CdZnSnO4 [Pmma] (-1% uniaxial strain along [001]) was studied in MACE-MPA-0 (machine-learned potential), where its energy relative to the unstrained cell equals 0.421 meV/atom and its uniaxial stress, positive in tension equals -1.010 GPa.

fcc Au (+1.2% uniaxial strain along [110]) was studied in MS1 (remark: doubtful: the k-mesh, or the interpolation on it, may be too coarse), where its energy relative to the unstrained cell equals -0.578 meV/atom and its uniaxial stress, positive in tension equals -0.509 GPa.